First-principles data

| Formula | Symmetry | Case | Theory | Remark | Result |
|---|---|---|---|---|---|
| SrPbW2O8 | I-4 | - | PET-MAD-S 1.6 (machine-learned potential) | without LO-TO splitting | highest zone-center phonon 925 cm⁻¹ |
| MnIrCoAl | P4/nmm | +1.6% uniaxial strain along [001] | rVV10 | - | magnetic moment 1.06 μB per atom |